Calculated properties

Ru3Pt2 [P-3m1]
functional: r²SCAN
density of states within about 0.2 eV of the Fermi level: 1.323 states/eV per atom